First-principles data

Au1 Cu1 Sn2 (space group P-1, No. 2) by N12 => electronic density of states near the Fermi level (within about 0.4 eV) 0.348 states/eV per atom
Ag4 Mg8 Y1 (space group C2/m, No. 12) by PBEsol => electronic density of states near the Fermi level (within about 0.4 eV) 0.494 states/eV per atom
Rh3Al4 (space group R-3m), neutral Rh vacancy (11-fold site), 28-atom cell by r2SCAN => electronic density of states near the Fermi level (within about 0.4 eV) 0.350 states/eV per atom
Ca3Zn2As4 (space group C2/m), Ga substituting for Zn, 1 in 8 by PBEsol => electronic density of states near the Fermi level (within about 0.4 eV) 0.129 states/eV per atom
N6 V1 W5 (space group P-6m2, No. 187), neutral tungsten vacancy (site 3 of 3), 48-atom cell by optB88-vdW => electronic density of states near the Fermi level (within about 0.4 eV) 0.411 states/eV per atom
Pt5SSe4Te5 (space group P3m1), P substituting for Se (site 4 of 4), 1 in 12 by optB88-vdW => electronic density of states near the Fermi level (within about 0.4 eV) 0.360 states/eV per atom
Hf1 Sc2 Zn6 (space group P6/mmm, No. 191), neutral zinc vacancy, 27-atom cell by r2SCAN+SOC => electronic density of states near the Fermi level (within about 0.4 eV) 0.645 states/eV per atom
Mg1 Sr2 Zn1 (space group R3m, No. 160), tin on the magnesium site, 1 in 7 by HSE06 => electronic density of states near the Fermi level (within about 0.4 eV) 0.736 states/eV per atom
Hf4Co7Ge6 (space group Im-3m), Cd substituting for Ge, 8.33% Cd by r2SCAN+SOC => electronic density of states near the Fermi level (within about 0.4 eV) 0.384 states/eV per atom
Co1 Mn1 Pt1 Ti1 (space group F-43m, No. 216) by PBEsol => electronic density of states near the Fermi level (within about 0.4 eV) 0.886 states/eV per atom, degree of spin polarisation around EF -11.68 %, highest spin magnetic moment among all atomic sites 3.515 Bohr magnetons
Al2 Cu2 Pt1 Rh1 Ti2 (space group P-4m2, No. 115), neutral platinum vacancy, 32-atom cell by r2SCAN => electronic density of states near the Fermi level (within about 0.4 eV) 0.590 states/eV per atom
Mo2 Nb1 W3 (space group Imma, No. 74) by PBEsol => electronic density of states near the Fermi level (within about 0.4 eV) 0.473 states/eV per atom, shear modulus (VRH average) 129.0 GPa, E_Hill 336.0 GPa, Poisson's ratio (Voigt–Reuss–Hill average) 0.303, vL (polycrystal) 5.583 km/s, aggregate shear-wave velocity VS 2.970 km/s